Computed values

monoclinic LaUSi2Te6 [P2/c] by DFT-PBE -> net magnetization 0.0 μB/atom
hexagonal RbNaSeO3 [P63mc] by DFT-PBE -> net magnetization 0.0 μB/atom
U3TiSb5 [P63/mcm] by r²SCAN+rVV10 -> net magnetization 0.9 μB/atom
trigonal SrEu(CO3)2 [P3m1] by DFT (r2SCAN) (remark: the magnetic order is undecided) -> net magnetization 0.7 μB/atom
monoclinic PtBrCl [Cm] by r²SCAN+D4 -> net magnetization 0.0 μB/atom
hexagonal BaCO3 [P63/m] by r²SCAN+rVV10 -> net magnetization 0.0 μB/atom
cubic UIr3 [Pm-3m] by DFT-PBE -> net magnetization 0.0 μB/atom
monoclinic LiNbO3 [Cm] by DFT (r2SCAN) -> net magnetization 0.0 μB/atom
orthorhombic Ti5Be2B4 [Immm] by DFT-PBEsol -> net magnetization 0.0 μB/atom
tetragonal Sr3V4O12 [P4/mmm] by DFT (r2SCAN) (remark: the magnetic order is undecided) -> net magnetization 0.1 μB/atom
orthorhombic HfSnO4 [Pnc2] by r²SCANh -> net magnetization 0.0 μB/atom
monoclinic LaAcAg2As4 [Cm] by DFT-PBEsol -> net magnetization 0.0 μB/atom
tetragonal K5HCl4 [I4/m] by r²SCAN+rVV10 -> net magnetization 0.0 μB/atom
rhombohedral YMg2Ni9 [R-3m] by DFT (r2SCAN) -> net magnetization 0.3 μB/atom
Ni2In-type SrH2 by r²SCANh -> net magnetization 0.0 μB/atom
orthorhombic GdTe3 [Cmcm] by r²SCAN+rVV10 -> net magnetization 0.0 μB/atom
tetragonal Zr2TcH6 [I4/mmm] by DFT-PBEsol -> net magnetization 0.0 μB/atom
orthorhombic Ag4AuSbTe4 [Cmc21] by r²SCAN+rVV10 -> net magnetization 0.0 μB/atom
orthorhombic KCo2Se2 [Pnma] by r²SCAN+rVV10 -> net magnetization 0.1 μB/atom
Hf5Sn4 [P63/mcm] by DFT (r2SCAN) -> net magnetization 0.0 μB/atom
monoclinic Ni2TeSe3 [P21] by DFT (r2SCAN) -> net magnetization 0.0 μB/atom
triclinic LiNbI2Br4 [P1] by HSEsol -> net magnetization 0.0 μB/atom
tetragonal Sc2MgCu2 [P4/mbm] by DFT (r2SCAN) -> net magnetization 0.0 μB/atom
Li2Eu2Be3F12 [P213] by DFT (r2SCAN) (remark: the magnetic order is undecided) -> net magnetization 0.7 μB/atom
monoclinic SrMnF5 [C2/c] by r²SCAN+U -> net magnetization 0.0 μB/atom
monoclinic Ir3SbS4 [Cc] by r²SCAN+rVV10 -> net magnetization 0.0 μB/atom
rhombohedral BiSiS3 [R-3] by r²SCAN+rVV10 -> net magnetization 0.0 μB/atom
orthorhombic Sr2ZnBi2 [Ibam] by DFT-PBE -> net magnetization 0.0 μB/atom
tetragonal Mn3FeTe4 [I-42m] by r²SCAN+rVV10 (remark: the magnetic order is undecided) -> net magnetization 0.1 μB/atom
tetragonal HgGa2Te4 [I-42m] by r²SCAN+rVV10 -> net magnetization 0.0 μB/atom
Be3BN3 [P63/mmc] by DFT (r2SCAN) -> net magnetization 0.0 μB/atom
rhombohedral K2Mn(SeO3)2 [R-3m] by DFT-PBE -> net magnetization 0.0 μB/atom